Computed values

compound & space group & case & method & result & experimental value \\
\hline
BeMgCd2Te2Se2 & Cmm2 & - & r2SCAN & mass per unit volume 4.978 g cm⁻³; average distance from each atom to its closest neighbor 2.480 Å; unit-cell parameter a 8.549 Å; lattice parameter b 8.686 Å; length of lattice vector c 6.032 Å; mean separation ⟨d⟩ between tellurium and its 4 closest neighbors 2.709 Å & - \\
Hf$_{2}$ZrTi$_{3}$Nb$_{3}$Ga$_{3}$ & Cmm2, No. 35 & - & r2SCAN & mass per unit volume 8.316 g cm⁻³; average distance from each atom to its closest neighbor 2.821 Å; unit-cell parameter a 4.768 Å; lattice parameter b 14.29 Å; length of lattice vector c 6.327 Å; mean separation ⟨d⟩ between hafnium and its 14 closest neighbors 3.085 Å & - \\
InSb & - & uniaxial [110] strain of +3.6% & r2SCAN & mass per unit volume 5.488 g cm⁻³; average distance from each atom to its closest neighbor 2.841 Å; smallest first-neighbour distance of indium 2.841 Å; distance from indium to the furthest atom in its first coordination sphere 2.870 Å; mean transverse strain ε$_{trans}$ -0.966 % & unstrained InSb (F-43m): density = 5.78 g/cm³ (300 K) \\
Mg$_{2}$SSe & R-3m, No. 166 & - & r2SCAN & mass per unit volume 3.502 g cm⁻³; average distance from each atom to its closest neighbor 2.648 Å; unit-cell parameter a 3.768 Å; length of lattice vector c 18.47 Å; mean distance d$_{avg}$ of the 6 nearest atoms from the Mg site 2.665 Å & - \\
Rb5AuO2Te & P4/mmm & - & HSE06 & mass per unit volume 4.221 g cm⁻³; average distance from each atom to its closest neighbor 2.664 Å; unit-cell parameter a 5.685 Å; length of lattice vector c 9.542 Å; mean distance d$_{avg}$ of the 2 nearest atoms from the Au site 1.998 Å & - \\
Pd$_{4}$Zn$_{2}$AgSn & P4/mmm, No. 123 & - & r2SCAN & mass per unit volume 10.50 g cm⁻³; average distance from each atom to its closest neighbor 2.717 Å; unit-cell parameter a 4.569 Å; length of lattice vector c 5.934 Å; mean distance d$_{avg}$ of the 8 nearest atoms from the Ag site 2.738 Å & - \\
Ag$_{4}$Zn$_{2}$Si$_{2}$Se$_{3}$S$_{5}$ & P1, No. 1 & - & r2SCAN & mass per unit volume 4.793 g cm⁻³; average distance from each atom to its closest neighbor 2.287 Å; unit-cell parameter a 6.543 Å; lattice parameter b 7.163 Å; length of lattice vector c 7.510 Å; mean separation ⟨d⟩ between sulfur and its 4 closest neighbors 2.399 Å & - \\
Hg$_{5}$STe$_{4}$ & Imm2, No. 44 & - & r2SCAN & mass per unit volume 7.685 g cm⁻³; average distance from each atom to its closest neighbor 2.723 Å; unit-cell parameter a 4.563 Å; lattice parameter b 22.84 Å; length of lattice vector c 6.409 Å; mean distance d$_{avg}$ of the 4 nearest atoms from the Hg site 2.794 Å & - \\